Calculated properties

formula; space group; method; remark; result
Ti3Ni13 intermetallic; P-6m2; PBEsol+DMFT; -; "largest lasting moment of a d shell in the paramagnet 0.373 μB; largest instantaneous moment of a d shell 1.615 μB; mass enhancement of the quasiparticles 1.675"
potassium manganese bromide K2MnBr4; I4/mmm; PBEsol+DMFT; not the ground state; "largest lasting moment of a d shell in the paramagnet 4.856 μB; largest instantaneous moment of a d shell 4.870 μB"